DFT results

Compound; Symmetry; System; Functional; Remark; Result
Lu4S3SeTe3; #5; -; AK13; -; "average ε_∞ 6.997; direction-averaged n(0) 2.645"
CdCu2S4Ti; #121; uniaxially strained by -1.5% along [100]; GGA-PBEsol; doubtful; "average ε_∞ 11.21; direction-averaged n(0) 3.348"
BiCa2O6Sb; #146; -; GGA-PBEsol; -; "average ε_∞ 4.963; direction-averaged n(0) 2.228; n_e − n_o -0.006"
baddeleyite-type NOTa; -; -; GGA-PBEsol; -; "average ε_∞ 8.876; direction-averaged n(0) 2.979"